* Al2InAs3 (P3m1, trigonal), neutral point defect V_As (next to 3 Al and 1 In), 54 atoms per supercell: PBE0 maximum local spin moment 0.026 μB